| formula | symmetry | functional | result |
|---|---|---|---|
| NiSb2 | Pnnm | r2SCAN meta-GGA | N(E_F) with SOC 0.41 per eV per atom |
| monoclinic Bi1 Er2 Na3 S6 | C2/m, monoclinic | r2SCAN meta-GGA | ⟨q_Bader⟩(Na) 0.87 e; ⟨q_Bader⟩(Er) 1.98 e; ⟨q_Bader⟩(Bi) 1.40 e; ⟨q_Bader⟩(S) -1.32 e |